1. Mg-substituted GaAlAs<sub>2</sub> (P-4m2, 12.5% of the Al sublattice, dopant concentration 1.4×10²¹ cm⁻³), ordered alloy, periodic array of neutral dopants, at the undoped r2SCAN lattice, no spin-orbit coupling: LAK on r2SCAN geometries (remark: not checked against measurements) E<sub>VBM</sub> − E<sub>F</sub> 0.245 eV, conduction band minimum relative to the Fermi level 2.007 eV